Computed values

| Formula | Case | Method | Mean bond length of Si (inside a domain) [Å] | Mean bond length of Si (at the wall) [Å] | Mean bond length of Si (at the moving wall's transition state) [Å] |
|---|---|---|---|---|---|
| (11-20) 180° domain wall in wurtzite SiC | armchair 180° wall, a-lattice strained biaxially by -2%, ⊥ Ps | r2SCAN+rVV10 | 1.862 | 1.851 | 1.845 |